Relaxed structures from a DFT study of Ge on Si's site at the Si core of the basal 90° Shockley partial in SiC (P63mc)

They can include metastable forms and reference structures, such as a clean host or a free molecule. Learned potentials proposed many of the starting structures, and made any amorphous part.

The defect in the dipole's cell (C448GeSi447), relaxed in r2SCAN:
896
Lattice="19.5527 -20.1928 -1.5565 17.7566 20.1928 1.5522 0 0 12.3107" pbc="T T T"
Si 8.975 -2.386 -0.185
C 8.89 -5.503 -0.063
C 17.58 -17.966 -0.013
Si 19.37 -17.342 -0.009
C 19.455 -15.449 -0.01
Si 15.939 -14.795 -0.011
Si 21.243 -14.824 -0.011
C 15.97 -12.904 -0.011
C 21.283 -12.921 -0.013
Si 14.206 -12.273 -0.011
Si 19.512 -12.288 -0.012
Si 24.853 -12.31 -0.02
C 14.204 -10.4 -0.012
C 19.521 -10.395 -0.011
C 24.865 -10.398 -0.014
Si 12.429 -9.789 -0.014
Si 17.742 -9.765 -0.011
Si 23.084 -9.755 -0.012
Si 28.433 -9.761 -0.016
C 12.412 -7.915 -0.019
C 17.721 -7.872 -0.01
C 23.076 -7.844 -0.01
C 28.443 -7.832 -0.009
Si 8.883 -7.352 -0.035
Si 14.171 -7.282 -0.012
Si 19.49 -7.24 -0.01
Si 24.858 -7.198 -0.009
Si 30.236 -7.207 -0.017
C 14.13 -5.405 -0.009
C 19.436 -5.35 -0.008
C 24.83 -5.285 -0.004
C 30.263 -5.29 -0.02
Si 10.645 -4.886 -0.019
Si 5.409 -4.812 -0.021
Si 15.874 -4.748 -0.007
Si 21.201 -4.706 -0.009
Si 32.086 -4.695 -0.011
Si 26.62 -4.618 0.031
C 10.653 -3.055 -0.009
C 5.492 -2.926 -0.019
C 15.773 -2.857 0
C 21.085 -2.811 -0.012
C 32.171 -2.794 -0.014
Si 13.988 -2.254 0.003
Si 3.791 -2.238 0.011
Si 19.265 -2.198 -0.006
Si 24.641 -2.116 0.012
Si 30.384 -2.121 -0.018
C 13.784 -0.366 0.027
C 19.054 -0.312 -0.003
C 36.012 -0.305 -0.006
C 30.677 -0.244 -0.022
C 26.565 -2.683 0.091
C 4.056 -0.346 0.071
Si 5.933 0.243 0.122
Si 11.991 0.229 0.07
Si 27.168 0.54 0.368
Si 9.406 0.204 1.201
C 8.072 -3.027 1.362
Si 25.077 0.536 1.403
C 8.967 2.096 1.413
C 20.232 -17.98 1.533
C 22.12 -15.466 1.529
C 16.806 -15.432 1.527
Si 23.92 -14.851 1.522
Si 18.584 -14.808 1.527
C 13.325 -12.881 1.528
C 18.623 -12.912 1.527
C 23.953 -12.939 1.521
Si 16.856 -12.281 1.527
Si 22.178 -12.295 1.525
C 11.549 -10.408 1.527
C 16.86 -10.397 1.527
C 22.191 -10.394 1.527
C 27.54 -10.409 1.522
Si 9.772 -9.806 1.523
Si 15.084 -9.775 1.527
Si 20.408 -9.762 1.528
Si 25.76 -9.755 1.525
C 9.765 -7.941 1.511
C 15.063 -7.892 1.526
C 20.391 -7.862 1.529
C 25.762 -7.832 1.529
Si 11.529 -7.324 1.526
Si 16.824 -7.256 1.529
Si 22.167 -7.225 1.529
Si 27.549 -7.189 1.534
C 6.257 -5.456 1.516
C 11.509 -5.463 1.529
C 16.772 -5.37 1.531
C 22.119 -5.33 1.531
C 27.557 -5.269 1.547
Si 8.03 -4.876 1.457
Si 13.242 -4.786 1.529
Si 18.526 -4.726 1.531
Si 23.892 -4.676 1.533
Si 29.385 -4.66 1.535
C 2.89 -2.871 1.541
C 13.168 -2.896 1.541
C 18.412 -2.833 1.534
C 23.775 -2.781 1.535
C 29.455 -2.765 1.538
Si 6.373 -2.358 1.526
Si 11.396 -2.31 1.526
Si 16.61 -2.216 1.541
Si 21.937 -2.175 1.532
Si 33.122 -2.176 1.529
C 21.69 -0.293 1.53
C 33.37 -0.283 1.506
Si 19.891 0.328 1.54
Si 35.166 0.335 1.527
Si 29.929 0.393 1.539
C 14.381 2.178 1.55
C 19.723 2.221 1.541
Si 5.182 2.797 1.544
Si 10.752 2.757 1.515
Si 16.153 2.821 1.545
Si 21.467 2.865 1.539
Si 31.857 2.894 1.544
C 5.248 4.698 1.535
C 10.688 4.66 1.53
C 16.067 4.712 1.542
C 21.395 4.75 1.545
C 31.92 4.78 1.543
Si 7.056 5.308 1.508
Si 12.469 5.315 1.539
Si 17.837 5.355 1.542
C 7.077 7.23 1.526
C 12.444 7.226 1.54
C 17.798 7.25 1.543
C 23.118 7.283 1.547
C 28.424 7.328 1.545
Si 10.655 7.854 1.538
Si 16.013 7.869 1.543
Si 21.341 7.888 1.544
Si 26.649 7.918 1.548
C 10.658 9.772 1.542
C 16.007 9.764 1.544
C 21.329 9.765 1.542
C 26.643 9.779 1.538
Si 14.23 10.4 1.544
Si 19.558 10.396 1.543
Si 24.867 10.384 1.54
C 14.253 12.306 1.547
C 19.572 12.287 1.544
C 24.866 12.252 1.535
Si 16.041 12.928 1.547
Si 21.348 12.899 1.542
C 16.098 14.822 1.549
C 21.39 14.781 1.543
Si 17.893 15.449 1.55
Si 27.663 -2.094 1.607
C 11.155 -0.421 1.592
C 1.346 -0.317 1.551
C 16.391 -0.331 1.558
Si 3.153 0.302 1.568
Si 14.569 0.285 1.582
C 3.354 2.194 1.551
C 30.081 2.289 1.559
C 24.909 2.387 1.551
Si 26.661 2.993 1.602
C 26.663 4.849 1.574
Si 23.145 5.405 1.551
Si 28.423 5.465 1.551
C 18.007 17.345 1.556
Si 16.258 17.993 1.553
C 28.155 -0.239 1.735
C 6.746 -0.522 1.758
C 8.278 -0.527 2.471
Si 8.809 -2.357 2.905
Si 8.883 -7.339 3.045
C 8.879 -5.479 3.02
Si 10.618 -4.831 3.049
Si 24.682 -2.12 3.044
C 30.822 -0.25 3.024
C 24.408 -0.237 3
Si 22.552 0.36 3.048
Si 7.942 2.719 2.971
C 7.954 4.642 3.026
C 17.575 -17.965 3.066
Si 19.367 -17.341 3.07
C 19.452 -15.448 3.067
Si 15.949 -14.782 3.067
Si 21.241 -14.822 3.066
C 15.976 -12.897 3.067
C 21.282 -12.92 3.064
Si 14.208 -12.276 3.068
Si 19.51 -12.288 3.066
Si 24.855 -12.312 3.058
C 14.207 -10.403 3.067
C 19.52 -10.396 3.067
C 24.867 -10.399 3.064
Si 12.432 -9.793 3.064
Si 17.741 -9.766 3.067
Si 23.084 -9.756 3.066
Si 28.433 -9.761 3.064
C 12.418 -7.925 3.059
C 17.719 -7.874 3.068
C 23.076 -7.845 3.068
C 28.442 -7.832 3.074
Si 14.173 -7.283 3.063
Si 19.489 -7.242 3.068
Si 24.859 -7.2 3.068
Si 30.236 -7.208 3.076
C 14.133 -5.406 3.064
C 19.434 -5.352 3.07
C 24.832 -5.289 3.069
C 30.264 -5.292 3.085
Si 5.41 -4.818 3.065
Si 15.874 -4.746 3.07
Si 21.199 -4.708 3.07
Si 32.09 -4.699 3.075
Si 26.622 -4.622 3.075
C 5.497 -2.94 3.073
C 10.575 -2.936 3.056
C 15.77 -2.853 3.077
C 21.079 -2.816 3.07
C 32.185 -2.804 3.08
C 26.572 -2.689 3.078
Si 3.786 -2.248 3.08
Si 13.979 -2.247 3.085
Si 19.262 -2.199 3.074
Si 30.414 -2.113 3.073
C 13.699 -0.366 3.139
C 3.974 -0.35 3.11
C 19.044 -0.315 3.072
C 36.006 -0.303 3.077
Si 5.767 0.241 3.146
Si 0.507 0.321 3.094
Si 17.245 0.311 3.085
Si 32.566 0.359 3.054
C 6.069 2.131 3.067
C 11.662 2.12 3.086
C 17.069 2.204 3.081
C 22.353 2.247 3.081
C 32.71 2.255 3.077
C 27.525 2.378 3.148
Si 2.488 2.831 3.093
Si 13.453 2.782 3.089
Si 18.824 2.843 3.078
Si 24.069 2.93 3.101
Si 34.485 2.87 3.077
Si 29.275 3.001 3.094
C 13.377 4.681 3.08
C 18.74 4.73 3.08
C 24.029 4.802 3.1
C 29.298 4.853 3.084
Si 9.759 5.279 3.065
Si 15.157 5.335 3.082
Si 20.499 5.374 3.082
Si 25.781 5.447 3.107
Si 31.069 5.437 3.082
C 9.758 7.208 3.075
C 15.122 7.238 3.082
C 20.462 7.262 3.082
C 25.768 7.313 3.091
Si 7.978 7.863 3.069
Si 13.333 7.86 3.081
Si 18.683 7.878 3.081
Si 23.993 7.905 3.086
Si 29.31 7.922 3.083
C 13.332 9.766 3.083
C 18.672 9.765 3.082
C 23.983 9.771 3.08
Si 11.554 10.418 3.081
Si 16.899 10.398 3.083
Si 22.211 10.391 3.081
C 11.57 12.342 3.085
C 16.92 12.296 3.085
C 22.217 12.271 3.08
Si 13.368 12.948 3.085
Si 18.7 12.918 3.084
Si 23.99 12.869 3.073
C 13.415 14.848 3.087
C 18.755 14.807 3.087
Si 20.54 15.427 3.085
Si 15.225 15.465 3.088
C 15.333 17.363 3.09
Si 18.913 17.979 3.095
Si 11.82 0.22 3.187
Si 27.874 0.566 3.441
Si 8.34 0.214 4.293
C 8.058 -3.006 4.496
Si 29.969 0.541 4.473
C 8.796 2.082 4.502
C 20.231 -17.978 4.607
Si 22.038 -17.359 4.611
C 22.119 -15.464 4.603
C 16.804 -15.434 4.606
Si 18.583 -14.81 4.607
Si 23.919 -14.849 4.597
C 13.322 -12.888 4.607
C 18.622 -12.913 4.606
C 23.953 -12.938 4.597
Si 16.856 -12.281 4.607
Si 22.178 -12.295 4.602
C 11.55 -10.408 4.603
C 16.859 -10.397 4.607
C 22.191 -10.394 4.604
C 27.539 -10.41 4.6
Si 9.773 -9.807 4.598
Si 15.084 -9.774 4.605
Si 20.409 -9.761 4.605
Si 25.76 -9.754 4.603
C 9.766 -7.944 4.584
C 15.062 -7.89 4.604
C 20.393 -7.86 4.607
C 25.761 -7.83 4.608
Si 11.528 -7.322 4.589
Si 16.824 -7.255 4.606
Si 22.17 -7.223 4.607
Si 27.545 -7.18 4.613
C 6.258 -5.462 4.597
C 11.507 -5.457 4.582
C 16.771 -5.37 4.609
C 22.125 -5.325 4.608
C 27.535 -5.245 4.625
Si 8.021 -4.867 4.556
Si 13.248 -4.797 4.603
Si 18.526 -4.726 4.609
Si 23.903 -4.669 4.606
Si 29.34 -4.607 4.609
C 2.893 -2.866 4.621
C 13.182 -2.917 4.613
C 18.411 -2.833 4.612
C 23.809 -2.766 4.598
C 29.338 -2.633 4.606
Si 11.415 -2.364 4.626
Si 6.377 -2.299 4.609
Si 16.611 -2.217 4.617
Si 21.949 -2.173 4.602
Si 33.13 -2.175 4.61
C 1.363 -0.317 4.641
C 16.404 -0.331 4.623
C 21.692 -0.293 4.579
C 33.364 -0.283 4.608
Si 14.595 0.287 4.64
Si 19.89 0.328 4.601
Si 35.162 0.336 4.618
Si 25.116 0.387 4.598
C 3.368 2.189 4.635
C 14.397 2.18 4.623
C 19.719 2.22 4.616
C 24.956 2.286 4.632
C 30.139 2.392 4.622
Si 10.683 2.684 4.598
Si 5.202 2.782 4.628
Si 16.161 2.824 4.62
Si 21.46 2.865 4.616
Si 31.891 2.937 4.618
C 10.655 4.619 4.61
C 5.256 4.688 4.615
C 16.072 4.714 4.619
C 21.392 4.751 4.621
C 26.661 4.835 4.649
C 31.94 4.809 4.619
Si 7.063 5.294 4.588
Si 12.452 5.295 4.616
Si 17.84 5.356 4.62
Si 23.139 5.417 4.627
Si 28.425 5.449 4.632
C 7.08 7.222 4.604
C 12.435 7.215 4.618
C 17.799 7.251 4.62
C 23.114 7.291 4.624
C 28.425 7.318 4.624
Si 10.652 7.854 4.614
Si 16.014 7.87 4.62
Si 21.339 7.891 4.622
Si 26.65 7.916 4.626
C 10.658 9.772 4.619
C 16.008 9.764 4.621
C 21.327 9.767 4.62
C 26.643 9.776 4.616
Si 14.23 10.403 4.621
Si 19.557 10.396 4.621
Si 24.868 10.386 4.617
C 14.252 12.31 4.624
C 19.572 12.286 4.622
C 24.867 12.256 4.612
Si 16.042 12.929 4.624
Si 21.347 12.898 4.62
C 16.098 14.823 4.626
C 21.39 14.779 4.621
Si 17.894 15.45 4.627
C 18.007 17.348 4.633
Si 16.256 17.994 4.631
Si 27.38 -2.065 4.672
C 6.595 -0.402 4.688
Si 3.182 0.298 4.667
Si 26.667 2.975 4.674
C 11.025 -0.534 4.836
C 26.892 -0.233 4.796
C 9.483 -0.554 5.513
Si 8.975 -2.386 5.97
C 17.579 -17.965 6.142
Si 19.37 -17.342 6.147
C 19.455 -15.449 6.145
Si 15.938 -14.795 6.145
Si 21.243 -14.824 6.144
C 15.97 -12.904 6.144
C 21.283 -12.921 6.142
Si 14.205 -12.273 6.144
Si 19.512 -12.288 6.144
Si 24.853 -12.31 6.136
C 14.204 -10.4 6.143
C 19.52 -10.395 6.144
C 24.865 -10.398 6.141
Si 12.429 -9.789 6.141
Si 17.742 -9.765 6.144
Si 23.084 -9.756 6.143
Si 28.433 -9.762 6.139
C 12.412 -7.915 6.136
C 17.721 -7.872 6.145
C 23.076 -7.845 6.146
C 28.443 -7.832 6.146
Si 8.883 -7.352 6.12
Si 14.171 -7.282 6.143
Si 19.49 -7.241 6.146
Si 24.858 -7.199 6.147
Si 30.236 -7.208 6.138
C 8.89 -5.503 6.092
C 14.13 -5.405 6.146
C 19.436 -5.35 6.147
C 30.262 -5.291 6.134
Si 10.645 -4.886 6.136
Si 5.41 -4.812 6.134
Si 15.874 -4.748 6.149
Si 21.201 -4.706 6.146
Si 32.083 -4.691 6.144
C 10.653 -3.055 6.146
C 5.492 -2.926 6.136
C 21.085 -2.811 6.144
C 32.165 -2.785 6.14
Si 19.265 -2.198 6.149
Si 30.376 -2.109 6.126
C 24.231 -0.261 6.102
C 36.016 -0.304 6.149
C 30.641 -0.217 6.073
Si 22.487 0.351 6.128
Si 32.499 0.37 6.125
C 11.689 2.121 6.141
Si 7.953 2.723 6.09
C 7.958 4.645 6.125
Si 9.759 5.282 6.144
Si 7.978 7.863 6.146
C 24.829 -5.286 6.152
Si 26.619 -4.62 6.186
C 15.773 -2.857 6.156
C 26.563 -2.685 6.245
Si 13.988 -2.254 6.158
Si 3.792 -2.238 6.166
Si 24.641 -2.116 6.167
C 13.784 -0.366 6.182
C 4.056 -0.345 6.227
C 19.054 -0.312 6.152
Si 11.991 0.229 6.226
Si 0.502 0.322 6.167
Si 17.24 0.311 6.165
C 6.099 2.141 6.184
C 17.067 2.204 6.162
C 22.344 2.246 6.151
C 32.698 2.256 6.156
C 27.513 2.355 6.226
Si 13.465 2.794 6.153
Si 18.824 2.841 6.158
Si 24.063 2.935 6.153
Si 29.267 2.949 6.177
Si 34.481 2.867 6.159
C 13.382 4.688 6.155
C 18.74 4.729 6.159
C 24.026 4.804 6.158
C 29.292 4.822 6.169
Si 15.16 5.338 6.156
Si 20.5 5.373 6.16
Si 25.78 5.445 6.18
Si 31.062 5.426 6.16
C 9.759 7.21 6.152
C 15.124 7.239 6.158
C 20.463 7.262 6.16
C 25.768 7.312 6.167
Si 13.334 7.858 6.156
Si 18.683 7.878 6.16
Si 23.993 7.904 6.163
Si 29.31 7.923 6.159
C 13.334 9.764 6.158
C 18.672 9.765 6.16
C 23.983 9.771 6.157
Si 11.556 10.413 6.159
Si 16.899 10.398 6.16
Si 22.211 10.39 6.158
C 11.576 12.33 6.163
C 16.919 12.297 6.162
C 22.217 12.27 6.158
Si 13.37 12.947 6.164
Si 18.701 12.918 6.162
Si 23.991 12.866 6.153
C 13.419 14.846 6.168
C 18.755 14.808 6.164
Si 20.541 15.43 6.163
Si 15.227 15.465 6.166
C 15.337 17.363 6.17
Si 18.916 17.98 6.175
Si 5.933 0.243 6.278
Si 27.166 0.539 6.52
Si 9.406 0.205 7.356
C 8.072 -3.027 7.518
Si 8.03 -4.876 7.612
Si 25.074 0.536 7.557
C 8.967 2.095 7.568
C 20.232 -17.98 7.689
C 22.119 -15.466 7.685
C 16.806 -15.433 7.683
Si 23.92 -14.851 7.677
Si 18.584 -14.808 7.682
C 13.325 -12.88 7.683
C 18.623 -12.912 7.682
C 23.953 -12.939 7.677
Si 16.857 -12.28 7.682
Si 22.178 -12.295 7.681
C 11.549 -10.408 7.681
C 16.86 -10.397 7.682
C 22.191 -10.394 7.682
C 27.54 -10.409 7.678
Si 9.772 -9.806 7.679
Si 15.084 -9.775 7.682
Si 20.408 -9.762 7.683
Si 25.76 -9.755 7.68
C 9.765 -7.941 7.666
C 15.063 -7.892 7.681
C 20.391 -7.862 7.685
C 25.762 -7.832 7.685
Si 11.529 -7.324 7.681
Si 16.824 -7.256 7.684
Si 22.167 -7.225 7.685
Si 27.549 -7.189 7.69
C 6.257 -5.456 7.671
C 11.509 -5.463 7.684
C 16.772 -5.371 7.687
C 22.119 -5.33 7.686
C 27.557 -5.27 7.701
Si 13.242 -4.786 7.684
Si 18.526 -4.726 7.687
Si 23.892 -4.676 7.688
Si 29.385 -4.66 7.687
C 2.89 -2.871 7.697
C 13.168 -2.896 7.696
C 18.412 -2.833 7.689
C 23.775 -2.781 7.69
C 29.454 -2.765 7.685
Si 6.373 -2.358 7.681
Si 11.396 -2.31 7.681
Si 16.61 -2.216 7.696
Si 21.938 -2.175 7.688
Si 33.121 -2.175 7.683
C 11.155 -0.421 7.747
C 1.347 -0.317 7.707
C 16.391 -0.331 7.713
C 21.691 -0.293 7.685
C 33.368 -0.282 7.654
Si 3.153 0.302 7.723
Si 14.57 0.285 7.738
Si 19.892 0.328 7.695
Si 35.165 0.335 7.679
Si 29.928 0.393 7.669
C 3.354 2.194 7.706
C 14.381 2.178 7.705
C 19.724 2.221 7.697
C 30.081 2.289 7.716
C 24.908 2.388 7.706
Si 5.182 2.797 7.699
Si 10.752 2.757 7.67
Si 16.153 2.821 7.7
Si 21.467 2.866 7.694
Si 31.857 2.894 7.7
C 5.248 4.698 7.691
C 10.688 4.66 7.686
C 16.067 4.712 7.697
C 21.395 4.75 7.7
C 31.92 4.78 7.699
C 26.663 4.85 7.727
Si 7.056 5.308 7.664
Si 12.469 5.315 7.694
Si 17.837 5.355 7.697
Si 23.145 5.405 7.706
Si 28.423 5.465 7.701
C 7.077 7.23 7.682
C 12.444 7.226 7.696
C 17.798 7.25 7.698
C 23.118 7.283 7.702
C 28.424 7.327 7.697
Si 10.655 7.854 7.693
Si 16.013 7.869 7.698
Si 21.341 7.888 7.699
Si 26.649 7.918 7.703
C 10.658 9.771 7.697
C 16.007 9.764 7.699
C 21.329 9.765 7.698
C 26.643 9.779 7.693
Si 14.23 10.401 7.699
Si 19.558 10.396 7.699
Si 24.867 10.384 7.695
C 14.253 12.307 7.702
C 19.573 12.286 7.7
C 24.866 12.252 7.69
Si 16.042 12.928 7.702
Si 21.348 12.899 7.697
C 16.098 14.822 7.704
C 21.39 14.781 7.698
Si 17.894 15.449 7.705
C 18.008 17.345 7.711
Si 16.259 17.994 7.708
Si 27.662 -2.098 7.76
Si 26.659 2.996 7.753
C 6.746 -0.522 7.914
C 28.153 -0.24 7.886
C 8.278 -0.527 8.627
Si 8.809 -2.357 9.061
C 30.838 -0.278 9.124
Si 7.942 2.719 9.127
C 17.574 -17.965 9.221
Si 19.366 -17.342 9.225
C 19.452 -15.448 9.223
Si 15.951 -14.779 9.223
Si 21.241 -14.823 9.221
C 15.978 -12.894 9.223
C 21.282 -12.92 9.22
Si 14.209 -12.275 9.224
Si 19.51 -12.288 9.222
Si 24.855 -12.312 9.213
C 14.207 -10.402 9.222
C 19.52 -10.396 9.222
C 24.867 -10.399 9.219
Si 12.432 -9.793 9.22
Si 17.741 -9.766 9.222
Si 23.084 -9.756 9.221
Si 28.433 -9.761 9.22
C 12.418 -7.925 9.215
C 17.719 -7.873 9.223
C 23.076 -7.845 9.223
C 28.442 -7.832 9.229
Si 8.883 -7.339 9.2
Si 14.173 -7.283 9.218
Si 19.489 -7.241 9.224
Si 24.859 -7.2 9.223
Si 30.236 -7.207 9.231
C 8.879 -5.479 9.175
C 14.133 -5.406 9.219
C 19.434 -5.352 9.226
C 24.832 -5.289 9.224
C 30.264 -5.291 9.239
Si 5.41 -4.818 9.22
Si 10.618 -4.831 9.204
Si 15.874 -4.746 9.226
Si 21.199 -4.708 9.225
Si 32.092 -4.703 9.23
Si 26.623 -4.622 9.231
C 5.497 -2.94 9.228
C 10.575 -2.936 9.211
C 15.77 -2.853 9.233
C 21.079 -2.815 9.225
C 32.19 -2.812 9.233
C 26.573 -2.689 9.233
Si 3.786 -2.248 9.236
Si 13.979 -2.247 9.24
Si 19.262 -2.199 9.229
Si 24.682 -2.119 9.199
Si 30.421 -2.123 9.216
C 19.045 -0.315 9.227
C 36.003 -0.303 9.231
C 24.406 -0.236 9.155
Si 0.505 0.321 9.249
Si 17.246 0.311 9.24
Si 22.551 0.361 9.203
Si 32.564 0.356 9.204
C 6.069 2.131 9.222
C 11.662 2.12 9.241
C 17.069 2.204 9.237
C 22.352 2.247 9.236
C 32.708 2.253 9.233
Si 2.487 2.83 9.248
Si 13.453 2.782 9.245
Si 18.824 2.843 9.234
Si 34.484 2.869 9.232
Si 29.275 3.013 9.245
C 7.954 4.642 9.181
C 13.377 4.681 9.235
C 18.74 4.73 9.236
C 29.295 4.862 9.235
Si 9.758 5.279 9.22
Si 15.157 5.335 9.237
Si 20.499 5.374 9.237
Si 31.07 5.439 9.238
C 9.758 7.208 9.23
C 15.122 7.238 9.237
C 20.463 7.262 9.238
C 25.769 7.313 9.246
Si 7.978 7.863 9.225
Si 13.333 7.86 9.237
Si 18.683 7.878 9.237
Si 23.993 7.905 9.241
Si 29.309 7.921 9.237
C 13.332 9.766 9.238
C 18.672 9.765 9.237
C 23.983 9.771 9.235
Si 11.554 10.418 9.237
Si 16.899 10.398 9.238
Si 22.211 10.391 9.236
C 11.569 12.342 9.24
C 16.92 12.296 9.24
C 22.217 12.271 9.235
Si 13.368 12.949 9.239
Si 18.7 12.918 9.239
Si 23.99 12.869 9.229
C 13.414 14.848 9.24
C 18.755 14.807 9.242
Si 20.54 15.427 9.24
Si 15.224 15.465 9.242
C 15.332 17.364 9.243
C 13.699 -0.366 9.295
C 3.974 -0.35 9.265
Si 5.767 0.241 9.301
Si 11.82 0.22 9.342
C 27.523 2.381 9.3
Si 24.068 2.931 9.256
C 24.029 4.802 9.256
Si 25.781 5.447 9.262
Si 18.913 17.979 9.25
Si 27.827 0.566 9.569
Si 8.34 0.214 10.448
Ge 29.919 0.523 10.642
C 9.765 -7.944 10.739
Si 11.528 -7.322 10.744
C 11.507 -5.457 10.737
Si 8.021 -4.867 10.711
C 8.058 -3.006 10.651
C 21.691 -0.292 10.734
C 8.796 2.082 10.658
Si 7.063 5.294 10.743
C 20.231 -17.979 10.762
Si 22.037 -17.359 10.766
C 22.119 -15.464 10.759
C 16.804 -15.435 10.762
Si 18.583 -14.81 10.763
Si 23.919 -14.849 10.752
C 13.322 -12.886 10.763
C 18.623 -12.913 10.761
C 23.953 -12.938 10.752
Si 16.857 -12.28 10.762
Si 22.178 -12.295 10.758
C 11.549 -10.408 10.759
C 16.86 -10.396 10.762
C 22.191 -10.394 10.76
C 27.539 -10.41 10.755
Si 9.773 -9.807 10.754
Si 15.084 -9.773 10.76
Si 20.409 -9.761 10.761
Si 25.761 -9.754 10.758
C 15.062 -7.89 10.759
C 20.393 -7.86 10.762
C 25.761 -7.83 10.763
Si 16.824 -7.255 10.762
Si 22.17 -7.223 10.762
Si 27.545 -7.179 10.768
C 6.258 -5.462 10.752
C 16.771 -5.37 10.764
C 22.126 -5.325 10.763
C 27.536 -5.244 10.781
Si 13.248 -4.797 10.758
Si 18.526 -4.726 10.765
Si 23.904 -4.669 10.762
Si 29.342 -4.605 10.765
C 2.893 -2.865 10.777
C 13.182 -2.917 10.768
C 18.411 -2.833 10.768
C 23.809 -2.765 10.754
C 29.344 -2.629 10.762
Si 11.415 -2.364 10.781
Si 6.377 -2.299 10.764
Si 16.611 -2.217 10.772
Si 21.949 -2.172 10.758
Si 33.13 -2.179 10.765
Si 27.381 -2.065 10.828
C 6.594 -0.402 10.843
C 1.361 -0.317 10.797
C 16.404 -0.331 10.779
C 33.36 -0.285 10.762
Si 3.18 0.298 10.822
Si 14.595 0.287 10.795
Si 19.89 0.328 10.756
Si 35.159 0.335 10.772
Si 25.109 0.387 10.756
C 3.368 2.189 10.79
C 14.397 2.18 10.778
C 19.719 2.22 10.771
C 24.955 2.286 10.788
C 30.135 2.45 10.781
Si 10.683 2.684 10.754
Si 5.202 2.782 10.783
Si 16.161 2.824 10.776
Si 21.461 2.865 10.772
Si 31.892 2.943 10.773
Si 26.666 2.976 10.832
C 10.655 4.619 10.765
C 5.256 4.688 10.771
C 16.072 4.714 10.775
C 21.392 4.751 10.776
C 26.661 4.836 10.804
C 31.943 4.815 10.775
Si 12.452 5.295 10.771
Si 17.84 5.356 10.775
Si 23.139 5.417 10.782
Si 28.424 5.453 10.788
C 7.08 7.222 10.759
C 12.435 7.215 10.773
C 17.799 7.251 10.776
C 23.114 7.291 10.779
C 28.425 7.32 10.779
Si 10.652 7.854 10.77
Si 16.014 7.87 10.775
Si 21.339 7.891 10.777
Si 26.65 7.917 10.782
C 10.658 9.772 10.774
C 16.008 9.764 10.776
C 21.327 9.767 10.775
C 26.643 9.776 10.771
Si 14.23 10.403 10.776
Si 19.557 10.396 10.776
Si 24.868 10.386 10.772
C 14.252 12.309 10.778
C 19.572 12.286 10.778
C 24.867 12.256 10.767
Si 16.041 12.929 10.779
Si 21.347 12.898 10.775
C 16.097 14.823 10.781
C 21.389 14.779 10.777
Si 17.893 15.45 10.782
C 18.006 17.349 10.788
Si 16.255 17.993 10.785
C 26.882 -0.232 10.948
C 11.025 -0.534 10.991
C 9.483 -0.554 11.668
Si 7.953 2.723 12.246
C 24.228 -0.261 12.26
Si 0.5 0.322 12.323
Si 17.24 0.311 12.321
Si 22.486 0.351 12.285
Si 32.505 0.366 12.287
C 6.099 2.141 12.339
C 11.689 2.121 12.297
C 17.067 2.204 12.317
C 22.344 2.246 12.307
C 32.697 2.254 12.311
Si 13.465 2.794 12.308
Si 18.824 2.841 12.314
Si 24.063 2.935 12.31
Si 34.48 2.867 12.314
Si 29.265 2.964 12.337
C 7.958 4.645 12.281
C 13.382 4.688 12.311
C 18.74 4.729 12.314
C 24.027 4.804 12.314
C 29.29 4.833 12.33
Si 9.759 5.283 12.3
Si 15.16 5.338 12.312
Si 20.5 5.373 12.316
Si 25.781 5.445 12.336
Si 31.063 5.429 12.316
C 9.759 7.21 12.307
C 15.124 7.239 12.313
C 20.463 7.262 12.316
C 25.769 7.311 12.323
Si 7.978 7.863 12.302
Si 13.334 7.859 12.311
Si 18.683 7.878 12.315
Si 23.993 7.904 12.318
Si 29.31 7.923 12.316
C 13.334 9.764 12.313
C 18.672 9.765 12.315
C 23.983 9.771 12.312
Si 11.556 10.413 12.314
Si 16.899 10.398 12.316
Si 22.211 10.39 12.314
C 11.575 12.33 12.318
C 16.919 12.297 12.317
C 22.217 12.27 12.313
Si 13.371 12.945 12.319
Si 18.7 12.918 12.317
Si 23.991 12.866 12.308
C 13.421 14.842 12.323
C 18.755 14.808 12.319
Si 20.54 15.43 12.318
Si 15.227 15.464 12.322
C 15.338 17.362 12.325
Si 18.915 17.98 12.33
C 27.514 2.357 12.382
